According to r2SCAN-L, ZrPt4Hg4 [I4/mmm] has a density of states within about 0.4 eV of the Fermi energy of 0.624 states/eV per atom.

At the r²SCAN level, a slab cut parallel to the (11-20) plane of ZnAlPS (about 13 Å thick, orientation given in the ordered crystal's axes, with antimony in place of the outermost phosphorus) shows an E_vac − E_CBM of 3.82 eV.

At the WC level, the (010) YSc4Hf surface [#38] (9.8 Å thick) shows a density of states within about 0.2 eV of the Fermi energy of 1.600 states/eV per atom.

At the PET-MAD-S 1.6+D3(BJ) (machine-learned potential) level, In2Ga2SSe3 [#6] shows a ΔH_f of -0.69 eV/atom.

According to optB88-vdW, Tl on the Sn site (Tl_Sn) in SnSb2Te4 [#166] (1 out of 4) (remark: doubtful: it includes the strain energy of another functional's geometry) has an energy of substitution of 0.18 eV.

According to r2SCAN+SOC, a neutral vanadium monovacancy (v_V) in V2MoB6 [#191] (vs. pure elements, 54 atoms/cell) has a formation enthalpy of 1.59 eV.

At the r2SCAN+rVV10 level, the (10-10) Ba2YS3 surface [#164] (14.4 Å thick) shows a work function φ of 2.47 eV.

At the MS1 level, Te on the Se site (Te_Se) in Y2PdSe [#166] (1 out of 7) (remark: doubtful: it includes the strain energy of another functional's geometry) shows an energy of substitution of 0.81 eV.

At the r2SCAN+rVV10 level, Bi on the Si site (Bi_Si) in Zn2SnSiN4 [#31] (1 out of 4) shows a net spin magnetic moment per cell of 0.926 Bohr magnetons and a largest local magnetic moment (spin contribution) of 0.179 Bohr magnetons.

At the SOGGA11 level, YInCu2Sn2S6 [#5] shows an electron effective mass of 0.46 m_0.

According to GGA-PBEsol, Si substituting for Ni (site 1 of 2) in SrNi4O8 [R-3m] (1 in 8) has an energy of substitution of -5.95 eV.

According to HSE, the (100) LaRuGe3 surface [#107] (8.8 Å thick) has a work function φ of 4.07 eV.

According to WC, the (100) AuCu2NiSn2 surface [#12] (19.5 Å thick) has a density of states within about 0.2 eV of the Fermi energy of 0.414 states/eV per atom.

At the r²SCAN level, the (100) MnFeSi2 surface [#4] (13.3 Å thick) shows a magnetization M of 0.89 μ_B/atom.

According to r2SCAN+rVV10, a neutral Al antisite on the La site (Al_La) in LaAl3Ge2 [#194] (vs. pure elements, 48 atoms/cell) (remark: doubtful: it includes the strain energy of another functional's geometry) has a formation enthalpy of 4.51 eV.

At the r²SCAN level, a neutral C interstitial in TiMnPd14 [P4/mmm] (32-atom cell, from the pure elements) shows a formation enthalpy of 0.74 eV.

At the GGA-PBEsol level, the (10-10) BaMnP2Se8 surface [#147] (10.5 Å thick) shows a specific surface energy of 0.13 J m⁻².

According to r²SCAN, the (100) MnPt2Cu6 surface [#12] (5.3 Å thick) (remark: not the ground state) has a magnetization M of 0.52 μ_B/atom.

According to PET-OMat-S+D3(BJ) (machine-learned potential), Cl on the Se site (Cl_Se) (site 2 of 4) in InGaSe2 [#187] (1 out of 24) has an energy of substitution of -0.06 eV.

According to SOGGA, PtPd3Ni4 [#139] has a magnetization M of 0.54 μ_B/atom.

At the HSE level, the (010) In2Ga3P2Sb3 surface [#8] (4.2 Å thick) shows a theoretical minimum direct energy gap of 2.205 eV.

At the GGA-PBEsol level, the (110) HfZrGa2 surface [#109] (4.1 Å thick) shows a specific surface energy of 1.88 J m⁻².

According to r2SCAN+rVV10, B on the Be site (B_Be) in K2SrBe2F8 [#166] (1 out of 8) has an energy of substitution of 5.84 eV.

According to HSE, In on the Sn site (In_Sn) (site 3 of 3) in Sn5Se6 [#12] (20% In doping) has a density of states within about 0.4 eV of the Fermi energy of 0.290 states/eV per atom.

According to r2SCAN+SOC, Cu substituting for Al in B2 RuAl [Pm-3m] (1 in 16) has a density of states within about 0.4 eV of the Fermi energy of 0.778 states/eV per atom.

According to GGA-PBEsol, the (001) PdAu2Cu2Zn2 surface [#12] (12.5 Å thick) has a theoretical E_g of 0.00 eV.

At the GGA-PBEsol level, the (010) InAl4As2Sb3 surface [#8] (4.3 Å thick) shows an E_vac − E_CBM of 3.77 eV.

At the mBEEF level, a neutral Li interstitial in GaAl6BN8 [F-43m] (32-atom cell) (remark: doubtful) shows a theoretical maximum bandgap in the neighbourhood of the Fermi energy of 2.463 eV.

At the EAM (force field) level, Fe6Co6NiPt [#38] (remark: doubtful: the cell and its end members may not have kept one structure) shows a formation energy referenced to the I4mm phases of Fe3Co3Ni and Fe3Co3Pt of 18.21 meV per atom.

According to r²SCAN, the (11-20) Nb2WTiC4 surface [#160] (7.7 Å thick) has a nearest-neighbor distance averaged over all atoms of 2.091 Å, a film thickness measured between the outermost atomic centers of 6.417 Å and a shortest interatomic distance d_min of 2.013 Å.

According to r2SCAN-L, the (110) MgIr2In surface [#225] (11.1 Å thick) (remark: doubtful: it includes the strain energy of another functional's geometry) has a specific surface energy of 1.64 J m⁻².

According to HSE, a neutral Ag vacancy in AgGa2S3I [P1] (35-atom cell) has a theoretical maximum bandgap in the neighbourhood of the Fermi energy of 2.200 eV and a theoretical E_gap (HOMO-LUMO) of 0.000 eV.